Calculated properties

crystal & method & result \\
\hline
BaZrN2(001) (P4/nmm)/InAs(110) (F-43m) heterojunction & r2SCAN+rVV10 with HSE06 band edges & valence band offset ΔEv (positive if lower in InAs) -0.289 eV; conduction band offset ΔEc (positive if lower in InAs) 1.40 eV \\
P213 RuGe(100) on Fm-3m PbTe(100) & r2SCAN+rVV10 with HSE06 band edges & valence band offset ΔEv (positive if lower in PbTe) 0.0472 eV; conduction band offset ΔEc (positive if lower in PbTe) 0.212 eV \\
Li2O(111) (Fm-3m)/WSe2(0001) (P63/mmc) heterojunction & r2SCAN+rVV10 with HSE06 band edges & valence band offset ΔEv (positive if lower in WSe2) -0.587 eV; conduction band offset ΔEc (positive if lower in WSe2) 4.66 eV \\
GaSb(110) (F-43m)/KLaTe2(10-11) (R-3m) heterojunction & r2SCAN+rVV10 with HSE06 band edges & valence band offset ΔEv (positive if lower in KLaTe2) 1.05 eV; conduction band offset ΔEc (positive if lower in KLaTe2) -0.297 eV \\